First-principles data

## PbSiCTe [R3m]
revTPSS results
calculated energy gap: 0.24 eV

## orthorhombic HfTiV<sub>2</sub>O<sub>8</sub> [#44], +1.6% biaxial strain in the (001) plane
PBE+rVV10L results
calculated energy gap: 0.00 eV

## BaAl2HfO6 [R32]
HSE03 results
calculated energy gap: 4.51 eV

## Ag3CdNiSe4 [P-43m]
PBE results
calculated energy gap: 0.00 eV

## tetragonal Ba<sub>2</sub>ScNbO<sub>6</sub> [#123]
HSEsol results
calculated energy gap: 1.73 eV

## monoclinic CuAl<sub>7</sub> [#12], -3.6% biaxial strain in the (001) plane, other dimensions held
r²SCAN results
calculated energy gap: 0.00 eV

## ilmenite CdSnO3 [R-3]
LAK results
calculated energy gap: 2.02 eV
lab value: band gap 3.07 eV (ilmenite)

## monoclinic ordered Ga<sub>0.75</sub>Al<sub>0.25</sub>N [#8]
MS2 results
calculated energy gap: 2.57 eV
lab value: Ga0.75Al0.25N (alloy): optical gap 4.2 eV (film, nanostructure, 10 K, approximate absorption edge, waveguide layer in GaN quantum dot heterostructure, photoluminescence excitation)

## orthorhombic SnGe<sub>2</sub>O<sub>6</sub> [#21], at 8 GPa
SCAN results
calculated energy gap: 1.95 eV

## Al₃GaInN₅ [R3m, no. 160], biaxial ε∥ = -1%, (0001) plane
PW91 results
calculated energy gap: 1.27 eV

## rhombohedral ScGaO<sub>3</sub> [#148]
PBEsol results
calculated energy gap: 4.20 eV

## m-hafnium dioxide
PBE0 results
calculated energy gap: 6.44 eV
lab value: band gap 5.8 eV (monoclinic)